Simulation summary

Task: estimate the HSE06 hybrid DFT result for interstitial boron (B_i) in β-Si3N4 in No. 176 (remark: a lower state may be missing; the guest may have taken a host atom's site; the host's gap may be too narrow; this method missed its lab check).
Answer: transition level above valence band (+2/+1) 1.66 eV, transition level below conduction band (+2/+1) 4.11 eV, transition level above valence band (0/-3) 4.09 eV and transition level below conduction band (0/-3) 1.68 eV

Q: What does rev-vdW-DF2 give for the splitting of adsorbed CO into C and O adatoms on Al/Co-terminated CoAl(110)?
A: The C-O distance in the transition state (breaking bond) is 1.75 Å, the magnitude of the transition state's imaginary frequency (rigid slab) is 474 cm-1, the net Bader charge on the adsorbate in the transition state is -1.87 e and the zero-point correction to the forward barrier is -0.07 eV.

Task: estimate the PBEsol ΔSCF on r2SCAN+rVV10 geometries result for a C atom (in C8H13Pt; bonded to H, 2 C and Pt; one of 4 alike) of reacted Pt(MeCp)Me3 (split into C8H13Pt (on Si) and CH3 (on Si)) on bare NiSi(010), in the setting Pnma, whose b is the shortest axis (coverage 0.89 per nm²) (remark: not checked against measurements; the thin slab distorts; the surface is metastable, as it has a lower form; other products may be lower; the hole is probably overscreened in this small cell; a charge-transfer final state, so the main line may lie higher).
Answer: core-level C 1s binding-energy shift (relative to C bonded to H, 2 C and Pt in gaseous Pt(MeCp)Me3, 1.43, 1.43 and 2.33 Å from its heavy neighbours, after adding the adsorbate-free surface's work function) -0.63 eV

Task: estimate the ωB97M-V//ωB97X-D3(BJ) result for the gas-phase dissociation InCl(NMe2)2⁺ → InCl(NMe2)⁺ (as loosely held pieces) + NMe2 (remark: not checked against measurements).
Answer: dissociation energy at 0 K -0.02 eV